Simulation summary

At the HSE06 level, a single oxygen vacancy with an added SH unit near the amorphous Al₂O₃/amorphous InGaZnO₄ heterointerface (0.6 Å from interface 1 on the amorphous Al₂O₃ side) (remark: one site in one model; the passivant doesn't stay bonded at the defect) shows a net spin magnetic moment in charge state +1 of 0.00 Bohr magnetons.
According to HSE06, an O vacancy with added H near the interface of amorphous SiO2 on amorphous InGaZnO4 (1.3 Å into the amorphous InGaZnO4 from interface 1) (remark: one site in one model; the passivant doesn't stay bonded at the defect) has a net spin magnetic moment in charge state +3 of 0.00 Bohr magnetons, a nearest-neighbour distance of the H atom (H–O), q = +3 of 0.978 Å and a partial charge of the hydrogen atom from intrinsic atomic orbitals, charge state +3 of 0.38 e.